| crystal | space group | system | method | remark | result |
|---|---|---|---|---|---|
| splitting of adsorbed Al(N(CH3)2)3F into surface-bound Al(N(CH3)2)3 and one fluorine adatom on the aluminum-terminated (110) face of Al3Ti | - | - | RPBE//rev-vdW-DF2 | this method puts whole depositions too far uphill | reaction energy with each species adsorbed separately -0.14 eV |
| reaction SiBr* → Br* + Si* on Mo/Si-terminated tetragonal MoSi2(110) | - | - | r2SCAN+rVV10//rev-vdW-DF2 | the same calculation in rev-vdW-DF2 missed its lab check | E_TS − E_IS, with the adsorbed reactant as initial state 0.08 eV |
| rocksalt-structured Al0.83Sc0.17N with substitutional Ga at a cation fraction of 50% | - | unstressed, disorder represented by a single Ga24Al16Sc8N48 quasirandom cell | r2SCAN+rVV10 | - | ECN(N) 5.9; mean bond length around N 2.098 angstrom |
| reaction ring-C6* → chain-C6* on Al-terminated γ-TiAl(110) | - | chain-C6: a chain of bare carbon atoms, ring-C6: a ring of bare carbon atoms | rev-vdW-DF2 | this method missed its lab check; the surface itself rearranges | E_TS − E_IS, with the adsorbed reactant as initial state 0.55 eV |
| amorphous In-Ga-Zn oxide (In:Ga:Zn = 3:1:2) | - | In atom (bonded to 5 O at 2.04 to 2.23 Å), defect-free, quenched sample 3 | DFT-r2SCAN | such values missed their lab check, which had only other elements; a learned potential made the glass | C_Q(¹¹⁵In) 374 MHz; EFG asymmetry parameter η 0.82 |
| B on N's site beside a vacancy of N in free-standing monolayer h-BN | - | - | rev-vdW-DF2 | depends on the cell's size; not checked against measurements | association energy (neutral defects, energy cost of separating the pair) 1.93 eV |
| HBr attack on a Ga(OH)2(H2O)-AsH2 cluster representing GaAs with Ga–As bond rupture in aqueous medium | - | 3 extra explicit H2O, [preassociated etchant] = 1 M, via initial coordination of the entering group to the metal | LC-ωPBE-D3(BJ)/SMD//B3LYP-D4 | this method missed its lab check; in ωB97M-V/SMD it lies below a neighboring minimum, so is no barrier from that side; includes the metal's uptake of water; the metal may hold too few waters | G(TS3, Ga-As breaking) − ΣG(isolated reactants) at 25 °C -16.1 kJ/mol |
| gas-phase dissociative ionization e⁻ + MoO(Me-amd)2 → Mo(Me-amd)2⁺ + O + 2 e⁻ | - | Me-amd: N,N'-dimethylacetamidinato | ωB97M-V//ωB97X-D3(BJ) | not checked against measurements | thermodynamic threshold energy at 0 K 12.40 eV |
| gaseous ZnHEt⁺ | - | doublet, cation of: ethylhydridozinc | ωB97X-D3(BJ) | - | Zn–H distance (center to ligand) 1.526 angstrom; Zn–C distance (center to ligand) 2.163 angstrom; C–Zn–H angle 179 ° |
| clean (110)-oriented RuAl surface | - | surface Ru atom (bonded to H, 6 Al and 4 Ru; level with the adsorbate-free surface's top heavy atom; one of 2 alike) beside intact adsorbed Ti(NMe2)4, areal coverage of 1.00 per square nanometer | r2SCAN ΔSCF on r2SCAN+rVV10 geometries | its lab check passed, but had no case like this | Ru 3d5/2 chemical shift referenced to the substrate's own Ru 3d5/2 line -0.14 eV; initial-state term of ΔE_B(Ru 3d5/2) relative to the substrate line -0.05 eV; final-state term of ΔE_B(Ru 3d5/2) relative to the substrate peak -0.09 eV |
| Ir(111) (clean surface) | - | surface Ir atom (bonded to 9 Ir, and to Ga of the adsorbate; level with the adsorbate-free surface's top heavy atom) beside intact adsorbed GaCl3, areal coverage of 0.98 per square nanometer | r2SCAN on r2SCAN+rVV10 geometries | at best metastable, as a reacted form is lower | Ir Bader charge (ground state) -0.30 e; Ir Bader charge (core-hole state, incl. hole charge) -0.45 e |
| bare cubic TaN(100), distorted | - | Mo(CO)6 adsorbed, 1.54 nm² cell | rev-vdW-DF2//r2SCAN+rVV10 | not checked against measurements; a structure isn't fully relaxed; its electronic state is in doubt; the ideal slab's distortion is peculiar to this cell | molecular adsorption energy (negative if bound) -2.89 eV |
| cubic Rh | Fm-3m | boron atoms inserted at random interstitial positions, c = 5.8/100 per lattice site | LDA on PBEsol geometries | - | DOS at E_F 1.3 states/(eV atom) |
| gaseous tris(dimethylamido)antimony (Sb(NMe2)3) | - | Sb atom (bonded to 3 N), isolated gas-phase molecule | PBEsol ΔSCF on r2SCAN+rVV10 geometries | its lab check passed, but lacked some of these elements; its calibration, in a metal, may not carry over | Sb 3d5/2 binding energy (referenced to the vacuum level, calibrated to one measured line) 534.67 eV |
| Al | - | Ta–vacancy pair moving on the Al sublattice, path: the lowest for long-range travel | DFT-r2SCAN | the same calculation in PBEsol missed its lab check | migration volume (positive if pressure raises the barrier) -0.3 Å^3; strain derivative of the migration barrier for biaxial strain in the (111) plane (tensile positive), minimum over orientations -16 meV/%; dE_m/dε for in-plane biaxial strain, (111) plane (ε > 0 in tension, max. over orientations) 20 meV/%; min. dE_m/dε over orientations (uniaxial stress ∥ [100], tensile ε > 0) -92 meV/%; upper limit over orientations of the slope of hopping barrier versus tensile strain, uniaxial loading along [100] 47 meV/% |
| wurtzite AlN with Ca on 8.33% of the cation sites and Zr on 8.33% of the cation sites | - | (0001) film at +2% biaxial strain, one quasi-random Al40Ca4Zr4N48 cell | DFT-r2SCAN | the same calculation in r2SCAN+rVV10 missed its lab check | electromechanical coupling factor kt² 15.3 % |
| a-SiO2 (4.1 OH/nm²) | - | C atom (in a molecule with no bond to the surface; bonded to 2 H, N and C; one of 2 alike) of intact adsorbed SiMe3(NEt2), areal coverage of 0.69 per square nanometer | r2SCAN ΔSCF on r2SCAN+rVV10 geometries | its lab check passed, but had no case like this; one small patch, and a learned potential made the glass; the surface is metastable, as it has a lower form; at best metastable, as a reacted form is lower | C 1s binding energy (referenced to the vacuum level of the adsorbate-free surface, calibrated to one measured line) 291.49 eV |
| polar o-Hf0.5Zr0.5O2 with 6.25% of the cations replaced by Ge | - | epitaxial constraint: polar phase (001), biaxial strain +2%, orientation of lowest energy for this phase, 1 SQS, Hf15Zr15Ge2O64 | HSE06 on r2SCAN+rVV10 geometries | not checked against measurements | shift of the highest occupied level from its position in the polar Pca2_1 film, using anion alignment -0.02 eV; ΔE_C relative to the polar Pca21 film (aligned at the anions) -0.03 eV |
| interstitial O in a non-crystalline In-Ga-Zn mixed oxide (In:Ga:Zn = 2:1:3 by moles of metal) | - | at a site where it rests at charge 0 as a peroxide ion, with O bonded to Ga at 1.91 Å, In at 2.38 Å, and O bonded to Zn at 2.01 Å, Zn at 2.02 Å, Zn at 2.15 Å, Fermi level at the conduction band minimum, against ½O2 | DFT-HSE06 | a learned potential made the glass; not checked against measurements, and a related check on crystals missed; a single hole may be bound too weakly; one site in one model; includes a lasting rearrangement of the glass | defect formation energy E^f[X^q] for q = -1 0.79 eV |
| a-InGaZnO (In:Ga:Zn = 5:1:6) | - | O atom (bonded to 4 In; 2.96 Å from the defect) at interstitial H (charge -1; as H on metal; nearest metals In at 2.1 Å, In at 2.2 Å, In at 2.2 Å, In at 2.9 Å and Zn at 2.9 Å) | LAK on r2SCAN geometries | such values missed their lab check; a learned potential made the glass; usually not the lowest form at this charge | electric quadrupole coupling constant C_Q of the O-17 nucleus 3.66 MHz |
| Lu substituting for Al at the 180° domain wall on (11-20) in wurtzite AlN | - | IDB in the armchair configuration, defect charge q = 0, DW area of 107 Å² per defect | HSE06 on r2SCAN+rVV10 geometries | not checked against measurements | E_b to the domain wall (positive if attractive) 0.025 eV; unsigned energy difference of the defect between the two domains 0.000 eV |
| monoclinic HfO2 | P21/c | Cr on Hf's site, charge -2, spin 2, about C1 symmetry, nucleus: O with 3 Hf at 2.05 to 2.17 Å, 2.76 Å from the atom with the most spin | DFT-HSE06 | - | site-projected net spin of p character (PAW sphere) 0.011 electrons |
| gas-phase ion-pair formation e⁻ + B(OiPr)2 → B(OiPr)⁺ + OiPr⁻ + e⁻ | - | - | CCSD(T)//ωB97X-D3(BJ) | not checked against measurements | thermodynamic threshold energy at 0 K 10.47 eV |
| non-crystalline In-Zn oxide of metal composition In:Zn = 1:3 | - | O atom (of a hydroxyl; neighbours Zn at 1.95 Å (which has 4 O), Zn at 1.98 Å (4 O), In at 2.28 Å (4 O); H at 1.030 Å; 1.03 Å from the defect) at interstitial H (charge -1; as a hydroxyl; nearest metals Zn at 2.3 Å, Zn at 2.3 Å, Zn at 2.4 Å, Zn at 2.5 Å and Zn at 2.7 Å) | DFT-r2SCAN | not checked against measurements; a learned potential made the glass; it may ionize in a larger cell; metals trap two of the electrons, and in HSE06 such forms are almost never as stable as charge +1; includes a lasting rearrangement of the glass; without the cell's charged background, about 0.2 eV higher per unit of positive charge; with the core hole its sign may differ | initial-state oxygen 1s core-electron binding energy minus its mean value in the film without defects 0.02 eV; O 1s BE shift (initial state only, same atom, defective minus pristine) -0.06 eV |
| free-standing (101) slab of polar orthorhombic (Pca21) Hf0.5Zr0.5O2 with 8 cation layers | - | c-axis polarization, alternating hafnium and zirconium planes, uncovered surfaces | r2SCAN+rVV10 | not checked against measurements | interlayer spacing between cation layers 1 and 2 (numbered from the positively polarized surface) 1.347 angstrom; interlayer spacing between cation layers 2 and 3 (numbered from the positively polarized surface) 2.061 angstrom; interlayer spacing between cation layers 3 and 4 (numbered from the positively polarized surface) 1.721 angstrom; interlayer spacing between cation layers 4 and 5 (numbered from the positively polarized surface) 1.838 angstrom; interlayer spacing between cation layers 5 and 6 (numbered from the positively polarized surface) 1.863 angstrom; interlayer spacing between cation layers 6 and 7 (numbered from the positively polarized surface) 1.930 angstrom |
| a-InGaZnO (In:Ga:Zn = 4:2:3) | - | O atom (bonded to 1 In, 2 Ga and 1 Zn; 2.91 Å from the defect) at interstitial H (charge +1; as a hydroxyl; nearest metals Ga at 2.4 Å, Zn at 2.5 Å, In at 2.5 Å, Zn at 2.7 Å and In at 2.7 Å) | HSE06 on r2SCAN geometries | such values missed their lab check; a learned potential made the glass; the sign means little, as η is near 1 | electric quadrupole coupling constant C_Q of the O-17 nucleus -2.44 MHz |
| dissociative attachment process e + SiOBr → O⁻ + SiBr in the gas phase | - | - | B2GP-PLYP-D3(BJ)//ωB97X-D3(BJ) | not checked against measurements | thermodynamic threshold energy at 0 K 4.23 eV |
| hydroxylated monoclinic ZrO2(-111) surface (4.5 bridging OH/nm²) | - | C atom (in C5H7O2; bonded to O and 2 C; one of 2 alike) of reacted acetylacetone (enol) (split into C5H7O2 (on Zr) and H (on O)), areal coverage of 0.75 per square nanometer | r2SCAN on r2SCAN+rVV10 geometries | other products may be lower | C Bader charge (ground state) 0.76 e; initial-state ΔBE(C 1s) range across like atoms (max − min) 0.11 eV |
| fluorinated anatase TiO2(101), with 10.3 F per nm² | - | reaction Ti* + 4 F* + 4 Hhfac(g) → Ti vacancy + Ti(hfac)4(g) + 4 HF(g) at a top Ti atom (originally bonded to 4 O and 2 F), surface unit cell of 1.16 nm² | rev-vdW-DF2//r2SCAN+rVV10 | r2SCAN+rVV10 missed its lab check on which materials etch | ΔE_rxn per atom removed (overall reaction) 3.89 eV |
| rutile-phase TiO2 | - | (100) film strained 50% of the way to the lattice of SnO2, space group Pnn2, the ideal rutile cell's axes | DFT-PBEsol | the same calculation in r2SCAN+rVV10 missed its lab check; the cell is polar, so this may be a frozen ferroelectric's response; r2SCAN+rVV10 missed a lab check of how strain shifts anatase's soft mode; undoped rutile TiO2 comes out much too soft | wavenumber of the soft transverse optical phonon polarised along a 178 1/cm; soft-mode frequency along the b axis 163 1/cm; soft-mode frequency along the c axis 236 1/cm; fractional soft-mode contribution to ε_ion along a 0.90; soft-mode fraction of the ionic dielectric constant along b 0.93; soft-mode fraction of the ionic dielectric tensor component ε_ion,cc 0.95 |
| wurtzite AlN with 41.7% Y on the cation sublattice | - | zero stress, one Al28Y20N48 special quasirandom structure (SQS), single-domain | DFT-HSE06 | not checked against measurements | C11 228 GPa; C12 120 GPa; C13 121 GPa; C33 192 GPa; C44 74 GPa |
| an O vacancy in a stack of amorphous SiO2 between TiN(001) electrodes with 1.7 more O per nm² | - | 3.8 Å from the electrode's outer plane at interface 2, in the amorphous SiO2, at a site bonded to 2 Si, 8.6×10¹³ per cm² | DFT-HSE06 | one site in one model; only its sign was checked against measurements | ΔΦ_e, positive for increasing effective work function -0.09 eV |